Compound, Space group, Case, Method, Remark, Result
AgAu₇CuSn₂, Cm, -, GGA-PBEsol, -, density of states within about 0.4 eV of the Fermi level 0.319 states/eV per atom
PS₄Sc₄, I4/m, -, GGA-PBEsol, -, formation energy -1.87 eV per atom
ordered Zr₀.₅Ti₀.₅Si₀.₅Ge₀.₅Te, Pmm2, -, SOGGA, -, volume 19.2 Å³ per atom
P₄Sr, P2₁/c, "neutral Pᵢ defect, P-rich case, periodic cell with 30 atoms", r2SCAN+D3(BJ)-ATM, doubtful: it includes the strain energy of another functional's geometry, formation energy 1.03 eV
(101̄0) Cu₂Ga₄NiSr surface, R3̄m, slab thickness = 4.7 Å, GGA-PBEsol, -, work function 3.79 eV
C₃CsN₃NiS₃, P2₁/c, "neutral V_N defect (site 2 of 3), 44-atom supercell", BEEF-vdW, -, net spin moment of the cell 7.003 μB; largest spin moment on one atom 1.470 μB
ordered GeS₀.₂₅Te₀.₇₅, Cm, "Sb_Te defect (site 1 of 4), 1-in-12 replacement", r2SCAN meta-GGA, -, lattice constant a 23.96 Å; lattice constant b 8.061 Å; lattice constant c 4.432 Å; mean distance from the doped site to its 6 nearest neighbours 2.982 Å; change in volume per atom -0.456 %
Sr2MgPt4Ga3, P-4m2, "neutral Pt-on-Mg antisite, 40-atom cell", HSE06 hybrid DFT, -, density of states within about 0.4 eV of the Fermi level 0.359 states/eV per atom